DFT results

## rock-salt SrO, [001], [110] shear strain component = +2.4%
WC results
lowest zone-center optical phonon frequency (negative if imaginary): 219.7 cm-1

## orthorhombic SnHfO4 in Pmmm
DFT-HSE06 results
lowest zone-center optical phonon frequency (negative if imaginary): 66.19 cm-1

## hexagonal Gd2O3 in P-3m1, +3.38% shear strain between [1-100] and [0001]
MACE-MPA-0 (machine-learned potential) results
lowest zone-center optical phonon frequency (negative if imaginary): 91.80 cm-1

## rhombohedral Al4BP5 in R3m
DFT-r2SCAN results
lowest zone-center optical phonon frequency (negative if imaginary): 78.19 cm-1

## cubic VNb in Fd-3m, constrained to the TaNb lattice
MACE-MPA-0 (machine-learned potential) results
lowest zone-center optical phonon frequency (negative if imaginary): 114.4 cm-1

## defect chalcopyrite CdAl2Se4 in I-4
DFT-r2SCAN results
lowest zone-center optical phonon frequency (negative if imaginary): 66.77 cm-1
⟨ε∞⟩: 5.529
directionally averaged long-wavelength refractive index: 2.351
birefringence n∥ − n⊥ relative to the optic axis: -0.023

## trigonal ZrSnPtS6 in P3m1, [11-20], [1-100] shear strain component = +0.75%
PET-MAD-S 1.6+D3(BJ) (machine-learned potential) results
lowest zone-center optical phonon frequency (negative if imaginary): 27.81 cm-1

## tetragonal YSc2InN4 in P4/mmm, ε_biax = +1% in the (001) plane
DFT-r2SCAN results
lowest zone-center optical phonon frequency (negative if imaginary): 75.60 cm-1

## Fr2AsIBr4 in I4mm, on the lattice of Fr2PIBr4
DFT-PBEsol results
lowest zone-center optical phonon frequency (negative if imaginary): 26.47 cm-1
⟨ε∞⟩: 3.896
directionally averaged long-wavelength refractive index: 1.974
birefringence n∥ − n⊥ relative to the optic axis: -0.139

## HfO2 in Pca21, -1% biaxial strain in the (001) plane
DFT-PBEsol results
lowest zone-center optical phonon frequency (negative if imaginary): 122.8 cm-1
directionally averaged lattice thermal conductivity κL at 300 K: 12.86 W/m-K
average lattice thermal conductivity of the isotopically pure crystal at 300 K: 12.90 W/m-K
experiment: unstrained HfO2 (phase not stated): thermal conductivity 1.14 W/(m K) (298 to 698 K)

## trigonal TiSn2Se6 in P-31m
rVV10 results
lowest zone-center optical phonon frequency (negative if imaginary): -33.13 cm-1

## monoclinic PdCu2 in C2/m, under uniaxial strain of +2.4% in the [100] direction, other dimensions fixed
MACE-MPA-0 (machine-learned potential) results
lowest zone-center optical phonon frequency (negative if imaginary): 93.80 cm-1